| compound | symmetry | system | method | remark | result |
|---|---|---|---|---|---|
| AuCu3-type LaSn₃ | - | - | r²SCAN | not checked against measurements; the lattice has imaginary phonons at 295 K in one or more functionals | open Fermi surface sheets as a percentage of total Fermi surface area 84 %; closed hole pockets, proportion of FS area 7 %; Se,closed/SFS (area ratio, closed electron pockets to total Fermi surface) 8 % |
| model 2 of SiO₂ on polar 4H-SiC surfaces | - | Si atom (bonded to 3 C at 1.88 to 1.89 Å; 0.0 Å from the defect's centre; 0.8 Å into the 4H-SiC from the interface at the Si face (0001) of 4H-SiC) at a Si dangling bond (backed by three C) (charge 0; spin moment 1 μB; 0.8 Å into the 4H-SiC from the interface at the Si face (0001) of 4H-SiC) in a stack | HSE | one small model of the interface | IAO partial charge on Si in the ground state 0.77 e |
| gaseous GaC8H18NO in the saturated vapor over solid Ga2(C6H12NO)2(Me)4 (C6H12NO has SMILES CC([O-])=NC(C)(C)C) | - | molecular crystal, space group P-1, hypothetical packing copied from the Al analogue | rev-vdW-DF2 | this method missed its lab check on differences between like compounds; melting and decomposition are ignored; this method overstates metal-organics' vapor pressures, on average over tenfold; a free molecule has an imaginary mode; this functional's sublimation energies depend on the pseudopotentials | mole fraction in the saturated vapor at a total pressure of 1 Torr 1 |
| one N₂ molecule on free-standing nanoporous graphene (one C6 ring removed, 6 pore-edge C atoms replaced by N) | - | - | transition-state theory on r2SCAN+rVV10 | not checked against measurements; rough, by a factor of ten or more; no tunnelling | common logarithm of the passage rate in s⁻¹ through one opening from gas at 1 bar and 25 °C -0.7; log10 of the pre-exponential term of the membrane-crossing rate in s⁻¹ per pore, from feed gas at 1 bar and 25 °C 4.5; common logarithm of the passage rate in s⁻¹ through one opening from gas at 1 bar and 400 °C 2.8; log10 of the pre-exponential term of the membrane-crossing rate in s⁻¹ per pore, from feed gas at 1 bar and 400 °C 5.1 |
| hexagonal Ta₂AlC | P6₃/mmc | V_C–H complex | r²SCAN | not checked against measurements | log10 of the vacancy concentration per host atom required to trap 50% of the H at 100 °C -13.3; log10 of the vacancy concentration per host atom required to trap 50% of the H at 400 °C -7.5; log10 of the vacancy concentration per host atom required to trap 50% of the H at 800 °C -4.8 |
| monoclinic HfZrO₄ | Pc | hafnium-site silver (AgHf), ordered alloy, lowest-energy configuration for each charge state | DD-r2SCAN | the supercell may bias an open shell's anisotropy; not checked against measurements | lowest eigenvalue of the elastic dipole tensor in charge state -2, with the Fermi level at the VBM (positive for lattice expansion) 3.8 eV; elastic dipole tensor, middle principal component, q = -2, EF at VBM, positive if the defect expands the lattice 8.6 eV; elastic dipole tensor, max. principal value (q = -2, EF at VBM, > 0 for expansion) 14.1 eV |
| Ru(0001)-p(2×2)-O (θ = 1/4, hcp sites) | - | Cl atom (bonded to Si, and to Ru of the surface; Cl-Si 2.20 Å, Cl-surface Ru 2.56 Å) of intact adsorbed Si2Cl6, areal coverage of 0.99 per square nanometer | r2SCAN+rVV10 | at best metastable, as a reacted form is lower | height z (z = 0 at the top heavy atom of the adsorbate-free surface) 1.3 Å |
| structurally rearranged OH-functionalized amorphous SiO₂ that has adsorbed 4.1 HF molecules per square nanometer | - | reaction HF(g) → HF(surface, split or whole), 1.45 nm² surface cell | rev-vdW-DF2//r2SCAN+rVV10 | not checked against measurements; a rebuilt layer, which a real surface needn't reach; one patch of a glass that a learned potential made | average reaction energy from zero to this coverage -0.88 eV; avg. reaction energy, initial coverage 2.8 nm⁻², final coverage as stated -0.85 eV |
| amorphous indium zinc oxide (5:1 In:Zn) with one O replaced by N | - | charge +1, as N bonded to an O, with O bonded to In at 2.11 Å, In at 2.55 Å, In at 2.59 Å, and N bonded to Zn at 2.00 Å, In at 2.15 Å, In at 2.21 Å | r²SCAN | a learned potential made the glass | d(O–N) 1.501 Å; harmonic wavenumber of the highest localised defect vibration (host immobilised) 830 cm⁻¹; Bader charge of that O -0.86 e; Bader charge of that N -0.91 e |
| Ge⁺ + OH⁻ ion-pair channel in electron collisions with gas-phase Ge(OH) | - | - | B2GP-PLYP-D3(BJ)//ωB97X-D3(BJ) | not checked against measurements | thermochemical threshold Eth(0 K) 10.21 eV |
| Al(N(CH3)2)(CH3)2 adsorbed on Mo(111) | - | - | detailed balance with unit sticking on r2SCAN+rVV10//rev-vdW-DF2 | the same calculation in rev-vdW-DF2 missed its lab check on binding energies | log10 of the thermal desorption rate constant k_des in s⁻¹ at 200 °C -23.7; log10 of the thermal desorption rate constant k_des in s⁻¹ at 300 °C -16.2; log10 of the thermal desorption rate constant k_des in s⁻¹ at 400 °C -10.9 |
| Ni(PF₃)₂ on (010)-oriented NiSi with a mixed Ni/Si terminating layer (crystal axes chosen so that b < a < c) | - | - | r2SCAN+rVV10//rev-vdW-DF2 | the same calculation in rev-vdW-DF2 missed its lab check | formation energy w.r.t. Ni(s) + HF(g) + PH₃(g) + H₂(g) -5.76 eV |